DFT results

DFT-PBEsol gives the As_Se defect (site 3 of 3) in Cd₃MgSe₃Te (P3m1, No. 156) (on 1 of 12 sublattice sites) a substitutional energy of 1.84 eV.